{"compound": "alpha-Al2O3", "space_group": "R-3c, #167", "system": "Fe_i defect, charge +3, spin 1/2, about Ci symmetry, nucleus: O with 1 Fe at 1.88 Å and 4 Al at 1.91 to 2.16 Å, 1.88 Å from the atom with the most spin, mean of 2 alike", "method": "r2SCAN on HSE06 geometries", "¹⁷O quadrupolar coupling constant CQ [MHz]": -2.92, "Voronoi atomic spin population ρ [electrons]": 0.018}
{"compound": "quartz (SiO2)", "space_group": "P3221, #154", "system": "C_Si–B_Si center, charge 0, spin 1/2, about C1 symmetry, nucleus: O with 2 Si at 1.60 to 1.62 Å, 2.55 Å from the atom with the most spin", "method": "r2SCAN on HSE06 geometries", "¹⁷O quadrupolar coupling constant CQ [MHz]": -4.94, "Voronoi atomic spin population ρ [electrons]": 0.033}